1. Rh2CuIn intermetallic (#123), non-spin-polarized: r2SCAN average volume per atom 14.6 Å^3/atom
2. SnSb2O6 (P-31m): HSE06 average volume per atom 14.4 Å^3/atom
3. magnesium aluminum carbide MgAl2C3 (#164): HSE06 average volume per atom 11.8 Å^3/atom
4. lead cadmium fluoride Pb2CdF6 (#71): HSE06 average volume per atom 16.1 Å^3/atom
5. lutetium hafnium nitride LuHf2N2 (#166): PBEsol average volume per atom 14.3 Å^3/atom
6. gold ruthenium fluoride AuRuF6 (#2): r2SCAN average volume per atom 14.3 Å^3/atom
7. Mn3Pt4Ga (P4/mmm): PBE average volume per atom 14.7 Å^3/atom
8. NiRhHg4 intermetallic (#123): r2SCAN average volume per atom 20.4 Å^3/atom
9. K3Sn2HO3 (#164): vdW-DF3-opt2 average volume per atom 23.5 Å^3/atom
10. TeSe2 (#61), non-spin-polarized: r2SCAN+rVV10 average volume per atom 31.1 Å^3/atom
11. LuScAu2 intermetallic (#225): PBE average volume per atom 21.0 Å^3/atom
12. bismuth hafnium sulfide Bi2Hf5S13 (#12): r2SCAN+rVV10 average volume per atom 23.9 Å^3/atom